rev-vdW-DF2//r2SCAN+rVV10 gives a neutral Te atom on Si's site in Si(001)-2x1:Br (A = 2.36 nm² per surface cell) (remark: r2SCAN+rVV10 missed its lab check) a segregation energy from the ninth atomic layer to the top atomic layer, with that site's Br gone to the gas as ½ Br2 (negative if favourable) of -0.42 eV.